Computed values

Q: What does r²SCAN molecular dynamics give for the recoil ejection of MgF3 from the surface of fluorinated MgO(111), with 13.1 bridging F per nm² (kick along the outward normal to the group MgF3 as a whole with ligands that it shared with its neighbours, which has 3 Mg-O and 6 F-Mg bonds to the surface and whose Mg lies 0.96 Å below the highest atom, 0.91 nm² cell at 0 K, one trajectory after a recoil of 19.11 eV)?
A: The force pulling the MgF₃ fragment back toward the surface at 8.02 fs is 7.12 eV/Å, the force pulling the MgF₃ fragment back toward the surface at 16.02 fs is 6.88 eV/Å, the force pulling the MgF₃ fragment back toward the surface at 25.92 fs is 4.38 eV/Å, the force pulling the MgF₃ fragment back toward the surface at 36.05 fs is 2.96 eV/Å, the force pulling the MgF₃ fragment back toward the surface at 47.77 fs is 2.53 eV/Å and the force pulling the MgF₃ fragment back toward the surface at 61.13 fs is 2.14 eV/Å.